- Cu1 O1 Sr1 [#129]: r²SCAN volume 16.4 Å³/atom
- O7 Ru2 Zr1 [#14]: r2SCAN+rVV10 volume 10.9 Å³/atom